Simulation summary

According to derived from HSE06, and from the study of a defect (r²SCAN, against HSE06's band edges), a substitutional vanadium impurity at the Sc site in La3Sc5O12 in Ia-3d has a separation of the V acceptor level E_A from the nearer of E_V and E_C of 0.27 eV.